When the reaction [C4H7O2]* + MoCl5 → Cl* + [C4H7O2]MoCl4 at a full inhibitor layer of butanoic acid (bound by nPrCOOH + OH* → C4H7O2* + H2O; 3.4 per nm²) on a-SiO2 with a surface OH coverage of 4.1 per nm² (1.45 nm² supercell, gas pressure 10 Pa) is calculated with transition-state theory on HSE06-D3(BJ)//r2SCAN+rVV10 (remark: not checked against measurements; an unconfirmed saddle; one patch of a glass that a learned potential made; the separated products may be too high; the slab has a lower form; with estimated vibrations), the lg(r_net / s⁻¹) per site, competing pathways excluded, T = 250 °C is -8.4, the lg(r_net / s⁻¹) per site, competing pathways excluded, T = 400 °C is -6.6 and the lg(r_net / s⁻¹) per site, competing pathways excluded, T = 550 °C is -5.5.
When the reaction PhPO3H2 → C6H6O3P* + H* (by O-H scission; PhPO3H2 = phenylphosphonic acid) on clean tungsten (110) surface (1.13 nm² supercell, gas pressure 10 Pa) is calculated with transition-state theory on optB88-vdW//r2SCAN+rVV10 (remark: r2SCAN+rVV10 missed its lab check on sticking probabilities), the lg(r_net / s⁻¹) per site, competing pathways excluded, T = 150 °C is 4.3, the lg(r_net / s⁻¹) per site, competing pathways excluded, T = 250 °C is 4.3, the lg(r_net / s⁻¹) per site, competing pathways excluded, T = 350 °C is 4.2 and the lg(r_net / s⁻¹) per site, competing pathways excluded, T = 450 °C is 4.2.
When the reaction N-H* + Hf(OtBu)4 → N-Hf(OtBu)3* + tBuOH (Hf(OtBu)4 = tetrakis(tert-butoxo)hafnium) at a full inhibitor layer of acetylacetone (enol) (bound by Hacac + NH2* → C5H7O2* + NH3; 3.4 per nm²) on amorphous Si3N4 with 4.3 NH2 and 4.3 NH per 100 Å² of surface (1.16 nm² supercell, gas pressure 10 Pa) is calculated with transition-state theory on r2SCAN+rVV10 (remark: not checked against measurements; crowded by its periodic images; from a constrained structure, not a true saddle; its edge-sharing tetrahedra may be unusually reactive; one patch of a glass that a learned potential made; other bonds change too; the final products' energy is unknown; the slab has a lower form; with estimated vibrations), the lg(r_net / s⁻¹) per site, competing pathways excluded, T = 150 °C is -89.4, the lg(r_net / s⁻¹) per site, competing pathways excluded, T = 250 °C is -73.7 and the lg(r_net / s⁻¹) per site, competing pathways excluded, T = 350 °C is -63.0.
When the reaction O-[C3H9Si]* + MoO2Cl2 → O-MoOCl2(O[C3H9Si])* at a full inhibitor layer of (dimethylamino)trimethylsilane (bound by SiMe3(NMe2) + H* → SiC3H9* + C2H7N; 2.7 per nm²) on amorphous Al2O3 with 7.2 OH per nm² (1.11 nm² cell, gas at 10 Pa) is calculated with transition-state theory on ωB97M-V//r2SCAN+rVV10 (remark: not checked against measurements; one patch of a glass that a learned potential made; the product can fall back, so it assumes a further step that takes 1 s; the slab has a lower form; with estimated vibrations), the lg(r_net / s⁻¹) per site, competing pathways excluded, T = 250 °C is -6.5, the lg(r_net / s⁻¹) per site, competing pathways excluded, T = 400 °C is -5.4 and the lg(r_net / s⁻¹) per site, competing pathways excluded, T = 550 °C is -6.6.
When the reaction MeSH → CH3S* + H* (by C-H scission; MeSH = methanethiol) on bare Ru(0001) (1.01 nm² cell, gas at 10 Pa) is calculated with transition-state theory on optB88-vdW//r2SCAN+rVV10 (remark: r2SCAN+rVV10 missed its lab check on sticking probabilities; assumes that the H is carried off; with estimated vibrations), the lg(r_net / s⁻¹) per site, competing pathways excluded, T = 150 °C is 4.5, the lg(r_net / s⁻¹) per site, competing pathways excluded, T = 250 °C is 4.5, the lg(r_net / s⁻¹) per site, competing pathways excluded, T = 350 °C is 4.5 and the lg(r_net / s⁻¹) per site, competing pathways excluded, T = 450 °C is 4.3.
We ran transition-state theory on optB88-vdW//r2SCAN+rVV10 on the reaction O-H* + Hf(NEtMe)4 → O-Hf(NEtMe)3* + HNEtMe (Hf(NEtMe)4 = tetrakis(ethylmethylamido)hafnium) at a full inhibitor layer of butanethiol (bound by BuSH + OH* → C4H9S* + H2O; 3.3 per nm²), less one molecule per cell, on amorphous HfO2 with 6.7 OH per nm² (1.19 nm² cell, gas at 10 Pa) (remark: not checked against measurements; one patch of a glass that a learned potential made; with estimated vibrations) and found that its lg(r_net / s⁻¹) per site, competing pathways excluded, T = 150 °C is 4.1, its lg(r_net / s⁻¹) per site, competing pathways excluded, T = 250 °C is 4.1 and its lg(r_net / s⁻¹) per site, competing pathways excluded, T = 350 °C is 3.9.
When the reaction MoOF4 → MoOF3* + F* at a full inhibitor layer of aniline (bound by aniline → C6H6N* + ½ H2; 4.5 per nm²), less one molecule per cell, on TiN (100), bare (1.78 nm² supercell, gas pressure 10 Pa) is calculated with transition-state theory on rev-vdW-DF2//r2SCAN+rVV10 (remark: not checked against measurements; from a constrained structure, not a true saddle; with estimated vibrations), the lg(r_net / s⁻¹) per site, competing pathways excluded, T = 250 °C is 4.2, the lg(r_net / s⁻¹) per site, competing pathways excluded, T = 400 °C is 4.2 and the lg(r_net / s⁻¹) per site, competing pathways excluded, T = 550 °C is 4.1.
We ran transition-state theory on r2SCAN+rVV10 on the reaction O-H* + Ru(EtCp)2 → O-Ru(EtCp)* + EtCpH (Ru(EtCp)2 = bis(ethylcyclopentadienyl)ruthenium) at a full inhibitor layer of acetylacetone (enol) (bound by Hacac + OH* → C5H7O2* + H2O; 2.0 per nm²), less one molecule per cell, on a-TiO2 with a surface OH coverage of 4.1 per nm² (1.46 nm² supercell, gas pressure 10 Pa) (remark: not checked against measurements; one patch of a glass that a learned potential made; with estimated vibrations) and found that its lg(r_net / s⁻¹) per site, competing pathways excluded, T = 150 °C is -19.8, its lg(r_net / s⁻¹) per site, competing pathways excluded, T = 250 °C is -16.3 and its lg(r_net / s⁻¹) per site, competing pathways excluded, T = 350 °C is -14.0.